## cesium silver zirconium telluride Cs2Ag2ZrTe4 (#21)
r²SCAN and r²SCAN+rVV10 results
low-frequency dielectric constant: 8.2

## Sb2Si3O9 (#176), 300 K
r²SCAN+rVV10 results
a-axis κph within one 100 nm crystallite: 2.1 W/m·K
lattice thermal conductivity κL of an individual 100 nm crystallite along the b axis: 2.1 W/m·K
κL along c in a single 100 nm grain: 1.4 W/m·K

## lanthanum molybdenum oxide La5Mo2O12 (#1)
r²SCAN+U results
energy above the convex hull: 0.0 meV atom⁻¹
crystal density: 6.07 g/cm³

## NiB2F8 (#15)
r²SCAN+U+rVV10 results
vibrational Helmholtz energy A_vib at 50 K: 84 meV atom⁻¹
vibrational Helmholtz energy A_vib at 100 K: 82 meV atom⁻¹
vibrational Helmholtz energy A_vib at 200 K: 72 meV atom⁻¹
vibrational Helmholtz energy A_vib at 298 K: 55 meV atom⁻¹
vibrational Helmholtz energy A_vib at 600 K: -30 meV atom⁻¹
vibrational Helmholtz energy A_vib at 1000 K: -195 meV atom⁻¹